DFT results

Ba₆SrZr(BO₃)₆ in R-3, (02-21)-oriented surface, 2 O termination above B, from the bulk band edges by HSE06 -> ionization potential (IP) 6.63 eV
YAgSn₂Se₄ in P2/m, (10-1)-oriented surface, half a layer of AgSnSe₂ termination above YSnSe₂, from the bulk band edges by r2SCAN+rVV10 -> ionization potential (IP) 4.83 eV
schiavinatoite (NbBO₄), (110)-oriented surface, 2 O termination above NbB, from the bulk band edges by r2SCAN -> ionization potential (IP) 8.35 eV
ZnCoPdO₄ in Imma, (110)-oriented surface, CoPdO₄ termination above Zn, from the bulk band edges by r2SCAN -> ionization potential (IP) 5.89 eV
α-sodium tetrathiophosphate, (101)-oriented surface, half a layer of Na termination above Na, from the bulk band edges by HSE06 -> ionization potential (IP) 4.90 eV
CuMnCrO₄ in Imma, (110)-oriented surface, half a layer of Cu termination above 2 O, from the bulk band edges by r2SCAN -> ionization potential (IP) 4.59 eV
Sr₂Ca(BO₃)₂ in C2/m, (20-1)-oriented surface, O termination above B, from the bulk band edges by HSE06 -> ionization potential (IP) 6.24 eV
LiErSe₂ in R-3m, (0001)-oriented surface, half a layer of Li termination above Se, from the bulk band edges by HSE06 (remark: 4f levels left out) -> ionization potential (IP) 4.85 eV
cubic Pb2ScTaO6 in Fm-3m, (110) surface, ending in half a plane of O over Pb2ScTaO2, from the bulk band edges by r2SCAN -> ionization potential (IP) 6.11 eV
jeppeite (potassium hexatitanate), (100)-oriented surface, half a layer of O termination above K, from the bulk band edges by HSE06 -> ionization potential (IP) 6.94 eV
caesium tellurate in Pnma, (001)-oriented surface, Cs termination above 2 O, from the bulk band edges by r2SCAN -> ionization potential (IP) 5.83 eV
ZnAl2Se3S in P1, (001) surface, ending in half a plane of Al over 2 Se, from the bulk band edges by r2SCAN -> ionization potential (IP) 6.58 eV